First-principles data

* α-cristobalite SiO2(101) with 4.9 single silanols per nm², band of the antisymmetric Si-O stretch of O bonded to Mg and two Si (one mode per cell) at the reacting site after the step Mg-O-H* + HfCl4 → Mg-O-HfCl3* + HCl (earlier: MgCp2 binds at O-H and loses Cp as CpH, then H2O replaces the grafted group's Cp with OH, releasing CpH), 1.6 nm² cell: PBEsol (remark: the product may have lower forms) mean length of the bonds involved in the stretch 1.661 angstrom